the Pt(111)/w-Zn0.67Mg0.33O(0001)/Pt(111) capacitor in short circuit (8 cation planes thick, ordered alloy with zigzag chains of the rarer cation, fcc Pt strained to fit the film, abrupt single-domain model, at the interface that the polarization points toward) was studied in r²SCAN+rVV10 (remark: not checked against measurements), where its surface density of contacts between the film's Zn and the electrode's Pt equals 14.7 per nm², its shortest Zn(film)–Pt(electrode) distance equals 2.55 Å, its average length of interfacial contacts between Zn atoms of the film and Pt atoms of the electrode equals 2.72 Å, its surface density of contacts between the film's Mg and the electrode's Pt equals 11.0 per nm², its shortest Mg(film)–Pt(electrode) distance equals 2.90 Å and its average length of interfacial contacts between Mg atoms of the film and Pt atoms of the electrode equals 2.91 Å.